Task: estimate the r2SCAN+rVV10 result for the fluorite CaF2 (111)/phosphorene interface (remark: an idealized interface; this method failed its lab check).
Answer: inverse interfacial capacitance density including ionic relaxation 3.8 m²/F and relaxed-ion EOT penalty 1.3 Å

Task: estimate the r2SCAN+rVV10 result for Cmcm ZrSi2(001) on P-3m1 ZrS2(0001).
Answer: shortest nearest-neighbour distance across the interface 2.38 Å and dipole potential step across the interface -0.96 eV

Q: What does r²SCAN give for the Ta3W/a-HfSiO4 interface (remark: a learned potential made the glass)?
A: The vacuum WF of the gate electrode with the dielectric removed is 3.901 eV and the rigid work of separation is 2.202 J/m^2.

Task: estimate the r²SCAN result for amorphous Ta0.9Si0.1O2.45 on monolayer MoTe2 (remark: a learned potential made the glass; this method failed its lab check).
Answer: mass density of the insulator 6.318 g/cm3 and ε∞ of the gate dielectric 3.670

Task: estimate the r²SCAN result for the crystalline Ir3Zn/a-HfO2 interface, interfacial oxygen 4.5 nm⁻² (remark: a learned potential made the glass).
Answer: vacuum WF of the gate electrode with the dielectric removed 5.805 eV and rigid work of separation 2.006 J/m^2

Q: What does HSE06 + spin-orbit coupling give for the ZnS1−xSex (x = 0.875)/Zn0.4375Cd0.5625S0.6875Se0.3125 heterojunction on GaAs(001)?
A: The conduction-band offset (Zn0.4375Cd0.5625S0.6875Se0.3125 minus ZnS0.125Se0.875) is -0.502 eV, the valence-band offset (ZnS0.125Se0.875 minus Zn0.4375Cd0.5625S0.6875Se0.3125) is 0.290 eV, the calculated band gap of ZnS0.125Se0.875 is 2.362 eV and the calculated band gap of Zn0.4375Cd0.5625S0.6875Se0.3125 is 2.150 eV.

Task: estimate the r2SCAN+rVV10 with HSE06 band edges result for Pnma GdScO3(100) on Pnma CaSnO3(100) (remark: 4f levels left out).
Answer: valence-band offset (GdScO3 minus CaSnO3) 0.55 eV and conduction-band offset (GdScO3 minus CaSnO3) 2.63 eV

Q: What does r²SCAN give for the interface between Y3Ge5 and Si (111)?
A: The γ_int is -0.25 J/m^2.